Calculated properties

formula; symmetry; case; theory; remark; result
α-cristobalite SiO2(101) with a single-silanol density of 4.9 nm⁻²; -; "reaction O-H* + Ge2H6 → O-GeH3* + GeH4 (first ligand exchange; GeH3 = germyl), 1.63 nm² cell"; r²SCAN+rVV10; -; "ZPVE correction to ΔE‡ referenced to the adsorbed reactants -0.05 eV; ZPE correction to the TS energy (relative to separated reactants) -0.03 eV; zero-point correction to the adsorption energy of the unreacted molecule 0.02 eV; ZPE contribution to ΔE_rxn (separated products relative to separated reactants) -0.06 eV"
a-InGaZnO (In:Ga:Zn = 2:1:3); -; "O atom (bonded to 2 In, 1 Ga and 1 Zn; 3.87 Å from the defect) at interstitial H (charge -1; as H on metal; nearest metals In at 1.9 Å, In at 2.5 Å, In at 2.5 Å, Zn at 2.5 Å and Ga at 2.7 Å)"; r2SCAN; "not checked against measurements; a learned potential made the glass; usually not the lowest form at this charge; without the cell's charged background, about 0.2 eV higher per unit of positive charge; with the core hole its sign may differ"; "initial-state ΔBE(O 1s) vs. the O mean in the defect-free film 0.38 eV; O 1s binding energy shift in the initial-state approximation, relative to the same atom without the defect -0.02 eV"
molybdenite (molybdenum disulfide); P63/mmc, No. 194; O_S center, 2H polytype, at the measured lattice, charge 0, C3v symmetry, local vibrational mode: the 3rd highest of 3, mostly of atoms other than the defect's O, in a phonon gap; RPBE; its lab check passed, but had no case like this; ν_harm 245 cm^-1
H at an interstitial site near the interface between (1-100)-oriented 4H-SiC and its SiO2 overlayer; -; 5.6 Å into the amorphous SiO2 from interface 2, bonded to 1 O at charge +1, bonded to 1 O at charge -1; HSE06; "one site in one model; one charge is only metastable; includes a wider rearrangement of the stack; its rebonding leaves an atom further out short of a bond; involves a charge that breaks a bond of the interface's own; the H stays a proton, with its electrons on the stack's own atoms; not converged with the cell's size; its depth differs with its charge; this method missed its lab check; includes rebonding"; offset ΔQ of the potential energy minima in the configuration coordinate diagram, 0/-1 20.9 amu^½ Å
ZrC; Fm-3m; F trapped at a vacancy of C, F next to 6 Zr; r2SCAN; -; "closest F-Zr contact 2.49 angstrom; off-centre distance of fluorine from the closest ideal carbon site (vacated) 0.00 angstrom"
sphalerite (zinc sulfide); -; P_S center, charge +3, C1 symmetry, local vibrational mode: the 3rd highest of 4 found about its light atoms, mostly of atoms other than the defect's P, in a phonon gap; HSE06 at r²SCAN's lattice; "its lab check passed, but had no case like this; the defect has a further local mode, which wasn't calculated; the cell may be too small"; ω_harm (64-site cell, 1 k-point) 271 cm^-1
amorphous In-Zn oxide (In:Zn = 2:1); -; O atom (bonded to 3 In and 1 Zn at 2.09 to 2.18 Å), defect-free, quenched sample 8; r²SCAN with semicore states; "such values missed their lab check; a learned potential made the glass"; oxygen-17 quadrupolar coupling C_Q 2.55 MHz
TiCl4-then-Si3H8 thermal ALD of TiSi2 on Si/Ti-terminated C54 TiSi2(131) (a < b < c); -; doses: 10 Pa for 2 s then 100 Pa for 10 s, with 5 s purges; a mean-field microkinetic model on r²SCAN+rVV10//rev-vdW-DF2 (worse than guessing on published processes); "this model missed its lab check; some by-products' volatility is assumed; no growth of TiSi2; that may be false, as this functional puts deposition too far uphill"; "net GPC (Si, 100 °C) 0.00 atoms/nm²; net GPC (Ti, 100 °C) 0.00 atoms/nm²; net GPC (Si, 200 °C) 0.00 atoms/nm²; net GPC (Ti, 200 °C) 0.00 atoms/nm²; net GPC (Si, 300 °C) 0.00 atoms/nm²; net GPC (Ti, 300 °C) 0.00 atoms/nm²"
gaseous As(iPr)3; -; name: triisopropylarsine; binary-encounter-Bethe (BEB) theory on G0W0 levels//ωB97X-D3(BJ); not checked against measurements; "Maxwellian-averaged ionization rate coefficient at an electron temperature of 2 eV 1e-15 m³/s; Maxwellian-averaged ionization rate coefficient at an electron temperature of 3 eV 7.5e-15 m³/s; Maxwellian-averaged ionization rate coefficient at an electron temperature of 5 eV 4.6e-14 m³/s; Maxwellian-averaged ionization rate coefficient at an electron temperature of 10 eV 2.3e-13 m³/s"
AlN(0001) with 75% OH and 25% H2O on the top-layer Al sites; -; B atom (bonded to 3 Cl, and to O of the surface) of intact adsorbed BCl3, coverage 1.00 per nm²; PBEsol ΔSCF on r²SCAN+rVV10 geometries; "not checked against measurements; the slab has an unscreened polarization field; the surface is metastable, as it has a lower form; a bond of the surface opens"; B 1s BE shift from B with 3 bonded Cl neighbors in BCl3 vapor -2.45 eV
4H-silicon carbide; P63mc, No. 186; Si_C–F_i center, on the quasi-cubic site of C, net spin 1 μB at charge +2 and 0 μB at charge +1, in a metastable form at charge +1; r2SCAN; "one charge is never the lowest (negative U); the carrier changes its orbital on the way; one charge would lose its carrier to a band; from an extrapolated curve; such barriers missed their lab check, and real ones can be far lower"; classical electron capture barrier at charge +2 from the configuration coordinate diagram 0.89 eV
hydroxylated monoclinic HfO2(-111) surface (2.3 terminal OH/nm², 2.3 bridging OH/nm²); -; "surface O atom (bonded to H and Hf, and to Al of the adsorbate; 0.1 Å above the adsorbate-free surface's top heavy atom) beside the adsorbed product of the step O-H* + AlMe3 → O-AlMe2* + CH4, coverage 0.76 per nm²"; PBEsol ΔSCF on r²SCAN+rVV10 geometries; "its lab check passed, but had no case like this; the product may have lower forms"; "O 1s binding energy (referenced to the vacuum level of the adsorbate-free surface, calibrated to one measured line) 537.24 eV; ΔBE(O 1s) vs. the substrate peak 1.89 eV"
dissociation of adsorbed CFO into adsorbed CO and F on Rh(100); -; -; rev-vdW-DF2; not checked against measurements; ΔE_rxn (species adsorbed separately) -0.74 eV
β-Si3N4; P63/m; Re on Si's site, charge +1, spin 1, about Cs symmetry, nucleus: Si with 4 N at 1.72 to 1.74 Å, 3.09 Å from the atom with the most spin, mean of 2 alike; HSE06; the isotropic part lacks core polarization; "isotropic part of the ²⁹Si hyperfine tensor -11.0 MHz; anisotropic ²⁹Si hyperfine constant b (A∥ = a + 2b) -0.86 MHz"
diamond cubic silicon; Fd-3m, No. 227; Se_Si–Ni_i center, charge +1, spin 1/2, about Cs symmetry, nucleus: Si with 1 Ni at 2.31 Å, 3 Si at 2.34 to 2.36 Å and 1 Se at 2.68 Å, 4.21 Å from the atom with the most spin, mean of 2 alike; DD-PBE0 on HSE06 geometries; probably depends on the cell's size; ∫(ρ↑ − ρ↓) dV over the atom's Voronoi cell 0.077 electrons
Ir(hfac)(CO)2 adsorbed on Ir(211) precovered with 7.7 O per nm²; -; 1.82 nm² cell, hfac: hexafluoroacetylacetonate; rev-vdW-DF2; -; "sum of net atomic Bader charges over the adsorbate 0.32 e; change in work function due to adsorption -0.34 eV; highest harmonic vibrational frequency of the adsorbate 3145 cm^-1"
polar orthorhombic (Pca21) ZrO2 with uncompensated vacancies on 3.12% of the O sites; -; clamped to the polar phase's (111) plane at 0% biaxial strain, in its own lowest orientation, Zr32O62 cell; r²SCAN+rVV10; -; "Zr effective coordination number 6.5; average first-shell bond length of Zr 2.143 angstrom; O effective coordination number 3.4; average first-shell bond length of O 2.142 angstrom"
gaseous MoCl3(NCMe)2; -; name: bis(acetonitrile)trichloromolybdenum; G0W0@ωB97X-D3(BJ)//ωB97X-D3(BJ); not checked against measurements; "electron binding energy of occupied level 19, numbered downward from the highest with degenerate levels taken together 22.8 eV; electron binding energy of occupied level 20, numbered downward from the highest with degenerate levels taken together 23.1 eV; electron binding energy of occupied level 21, numbered downward from the highest with degenerate levels taken together 25.8 eV; electron binding energy of occupied level 22, numbered downward from the highest with degenerate levels taken together 29.9 eV"
NbAl3; I4/mmm; Si on Nb's site, rich limits set by the pure elements or spontaneous vacancies, ignoring other compounds; optB86b-vdW on r²SCAN geometries; not checked against measurements; "Si impurity formation energy in the Nb-rich limit, referenced to bulk Si 3.82 eV; Si impurity formation energy in the Al-rich limit, referenced to bulk Si 2.14 eV"
gaseous BOCl; -; name: chlorooxoboron; binary-encounter-Bethe (BEB) theory on G0W0 levels//ωB97X-D3(BJ); not checked against measurements; electron impact energy at maximum σ_ion 82 eV
hexagonal Al5W; P6322, No. 182; O_i–V_Al center, vacancy on the 2b Al site, in a hole beside the vacant site; PBEsol; not checked against measurements; "ΔE_f relative to the most stable O site (Al-rich limit set by E_f = 0 for a native defect) 1.77 eV; ΔE_f relative to the most stable O site (W-rich limit set by E_f = 0 for a native defect) 1.28 eV; formation energy above that of the most favorable O site, for chemical potentials at the middle of their allowed range 1.52 eV"
the reaction CH3OH* → CH2OH* + H* on Ru(0001) precovered with 1.9 (MeCp) per nm²; -; 1.59 nm² cell; harmonic transition-state theory on RPBE//rev-vdW-DF2; any barrier to entering the layer is left out; log10 of the reactive sticking coefficient at 300 °C, neglecting site blocking by the layer -11.6
a single Os adatom on bare TiN(100); -; -; transition-state theory on rev-vdW-DF2 with r²SCAN+rVV10's prefactor; the same calculation in r2SCAN+rVV10 missed its lab check on barriers; "per-path rate constant for hopping in the lowest-barrier direction at 25 °C 0.79 s⁻¹; per-path rate constant for hopping in the lowest-barrier direction at 100 °C 240 s⁻¹; per-path rate constant for hopping in the lowest-barrier direction at 250 °C 160000 s⁻¹; per-path rate constant for hopping in the lowest-barrier direction at 400 °C 5.8e+06 s⁻¹"
gas-phase dissociative ionization e⁻ + Al(NMe2)3 → Al(NMe2)2 + NMe2⁺ (rearranged) + 2 e⁻; -; -; ωB97M-V//ωB97X-D3(BJ); not checked against measurements; 0 K thermochemical limit for the reaction 9.83 eV